First-principles data

IrRhZnAl [P42/mmc]; DFT (PBEsol) (remark: doubtful); density of states within about 0.4 eV of the Fermi energy: 0.341 states/eV per atom
Ti4PtSe10 [#164]; r2SCAN+D3(BJ); density of states within about 0.4 eV of the Fermi energy: 0.293 states/eV per atom
VSn4S10 [P-3m1]; r2SCAN+D3(BJ); density of states within about 0.4 eV of the Fermi energy: 0.185 states/eV per atom; spin polarisation in the vicinity of the Fermi level: 87.37 %; largest local magnetic moment (spin contribution): 1.417 μB
TaWS2Se2 [#164]; DFT-LDA; density of states within about 0.4 eV of the Fermi energy: 0.345 states/eV per atom
ZrCoGe [#62]; WC; density of states within about 0.4 eV of the Fermi energy: 0.723 states/eV per atom
Co3Au3In2 [Pm]; r2SCAN meta-GGA; density of states within about 0.4 eV of the Fermi energy: 0.463 states/eV per atom; largest local magnetic moment (spin contribution): 1.909 μB
ZrNb3Se8 [#166], in the unit cell of ZrTi3Se8; HSE06 hybrid DFT; density of states within about 0.4 eV of the Fermi energy: 0.386 states/eV per atom
RaCrS2 [#129], ferromagnetic; DFT-LDA; density of states within about 0.4 eV of the Fermi energy: 0.279 states/eV per atom; spin polarisation in the vicinity of the Fermi level: 60.44 %; largest local magnetic moment (spin contribution): 3.472 μB
HfV2C2 [#12], ordered Immm structure; r2SCAN meta-GGA; density of states within about 0.4 eV of the Fermi energy: 0.361 states/eV per atom
Ru2Pd8Ga [#12]; DFT (PBEsol); density of states within about 0.4 eV of the Fermi energy: 1.113 states/eV per atom
TiCoSi [#62]; MGGAC; density of states within about 0.4 eV of the Fermi energy: 0.697 states/eV per atom
La2Y3PdPt [P-1], -0.75% biaxial strain in the (001) plane; vdW-DF-cx; density of states within about 0.4 eV of the Fermi energy: 1.177 states/eV per atom
W2Ti2S3Te5 [P3m1]; r2SCAN+rVV10; density of states within about 0.4 eV of the Fermi energy: 0.372 states/eV per atom
InGa6As5Bi2 [#44], +1.5% (001) biaxial strain; DFT (PBEsol); density of states within about 0.4 eV of the Fermi energy: 0.096 states/eV per atom; energy difference ΔE with respect to the unstrained lattice: 2.598 meV/atom; mean in-plane normal stress in the tension-positive convention: 1.135 GPa
Zr5NbC5 [#12]; HSEsol; density of states within about 0.4 eV of the Fermi energy: 0.254 states/eV per atom
Pd5Al [Pmmn]; DFT (PBEsol); density of states within about 0.4 eV of the Fermi energy: 0.852 states/eV per atom; Voigt–Reuss–Hill shear modulus: 51.22 GPa; Young's modulus E in the Hill approximation: 141.4 GPa; Poisson's ratio ν_H in the Hill approximation: 0.380; isotropic aggregate V_P: 4.956 km/s; S-wave velocity of the polycrystalline material: 2.179 km/s